DFT results

With r2SCAN+rVV10, we obtain for monoclinic K2Li2NpTe4 (C2/m) a ΔE to next VB (same spin) of 0.07 eV.
With r2SCAN+U, we obtain for rhombohedral Na4Sc3MoO8 (R-3m) a ΔE to next VB (same spin) of 0.13 eV.